DFT results

gaseous Mo(CO)5(PH3), name: pentacarbonyl(phosphine)molybdenum by ωB97M-V//ωB97X-D3(BJ) => contribution of carbon 2p atomic orbitals to the molecular orbital holding the excess electron in the dissociated anion 44 %, contribution of molybdenum 4d atomic orbitals to the molecular orbital holding the excess electron in the dissociated anion 19 %, contribution of oxygen 2p atomic orbitals to the molecular orbital holding the excess electron in the dissociated anion 18 %, contribution of phosphorus 3p atomic orbitals to the molecular orbital holding the excess electron in the dissociated anion 6 %, portion of the attached electron's MO in the fragmented anion not spanned by the occupied free-atom shells 7 %, r.m.s. radius of the captured electron's orbital in the anion after dissociation 2.4 Å
gaseous Mo(CO)5(PMe3), name: pentacarbonyl(trimethylphosphine)molybdenum by ωB97M-V//ωB97X-D3(BJ) => contribution of carbon 2p atomic orbitals to the molecular orbital holding the excess electron in the dissociated anion 45 %, contribution of molybdenum 4d atomic orbitals to the molecular orbital holding the excess electron in the dissociated anion 20 %, contribution of oxygen 2p atomic orbitals to the molecular orbital holding the excess electron in the dissociated anion 18 %, portion of the attached electron's MO in the fragmented anion not spanned by the occupied free-atom shells 8 %, r.m.s. radius of the captured electron's orbital in the anion after dissociation 2.3 Å
gaseous Ni(CO)3(py), name: tricarbonyl(pyridine)nickel by ωB97M-V//ωB97X-D3(BJ) => contribution of carbon 2p atomic orbitals to the molecular orbital holding the excess electron in the dissociated anion 64 %, contribution of oxygen 2p atomic orbitals to the molecular orbital holding the excess electron in the dissociated anion 24 %, portion of the attached electron's MO in the fragmented anion not spanned by the occupied free-atom shells 11 %, r.m.s. radius of the captured electron's orbital in the anion after dissociation 2.3 Å
gaseous Ni(CO)3(PMe3), name: tricarbonyl(trimethylphosphine)nickel by ωB97M-V//ωB97X-D3(BJ) (remark: the ion is at best metastable) => contribution of carbon 2p atomic orbitals to the molecular orbital holding the excess electron in the dissociated anion 63 %, contribution of oxygen 2p atomic orbitals to the molecular orbital holding the excess electron in the dissociated anion 23 %, portion of the attached electron's MO in the fragmented anion not spanned by the occupied free-atom shells 12 %, r.m.s. radius of the captured electron's orbital in the anion after dissociation 2.4 Å